DFT results

Formula, Space group, Theory, Result
TaMoCo3Al3, "Pmm2, #25", DFT-PBEsol, average volume per atom 13.2 A^3/atom
MnRh2Ga, "Fm-3m, #225", LDA+SOC, net magnetic moment μ 1.02 μ_B/atom